First-principles data

When Mn/Cu(100) (single adatom, 3% biaxial tensile strain) is calculated with transition-state theory on PBEsol with r2SCAN+rVV10's prefactor (remark: not checked against measurements; the prefactor is assumed, and may be tenfold off), the adatom-surface atom exchange rate per path at 25 °C is 720 s⁻¹, the adatom-surface atom exchange rate per path at 100 °C is 64000 s⁻¹, the adatom-surface atom exchange rate per path at 250 °C is 1.1e+07 s⁻¹ and the adatom-surface atom exchange rate per path at 400 °C is 1.8e+08 s⁻¹.
When a Rh adatom on W(100) is calculated with transition-state theory on r2SCAN+rVV10 (remark: this method missed its lab check on barriers; the slab's magnetism may be an artefact; the prefactor is assumed, and may be tenfold off), the adatom-surface atom exchange rate per path at 25 °C is 3.9e-14 s⁻¹, the adatom-surface atom exchange rate per path at 100 °C is 5.7e-09 s⁻¹, the adatom-surface atom exchange rate per path at 250 °C is 0.0044 s⁻¹ and the adatom-surface atom exchange rate per path at 400 °C is 8.0 s⁻¹.
When isolated Ir(ads) on biaxially strained Au(111) (ε = −1.5%, compressive) is calculated with transition-state theory on RPBE with r2SCAN+rVV10's prefactor (remark: not checked against measurements; functionals disagree on its spin; the prefactor is assumed, and may be tenfold off), the adatom-surface atom exchange rate per path at 25 °C is 130000 s⁻¹, the adatom-surface atom exchange rate per path at 100 °C is 3.7e+06 s⁻¹, the adatom-surface atom exchange rate per path at 250 °C is 1.6e+08 s⁻¹ and the adatom-surface atom exchange rate per path at 400 °C is 1.3e+09 s⁻¹.